| Crystal | Space group | Case | Method | ε∞ used in AMSET |
|---|---|---|---|---|
| InMgCuTe3 | #20 | temperature: 600, bands: hse06, carriers: holes, doping: 19 | perturbation theory (r2SCAN) | 8.6 |
| Bi4MgTe7 | P-3m1 | - | perturbation theory (r2SCAN) | 19.4 |